Computed values

rev-vdW-DF2 gives the band of the wag of CH2 bonded to C and N (2 modes per cell) at the reacting site after the step O-H* + SiMe3(NC4H8) → O-SiMe2(NC4H8)* + CH4 on SiO2(101) (α-cristobalite, 4.9 single silanols/nm²) (slab model with a cell area of 1.6 nm²) (remark: such values missed their lab check in r2SCAN+rVV10; the product may have lower forms) a harmonic band position averaged over modes with intensities as weights of 1327 cm-1.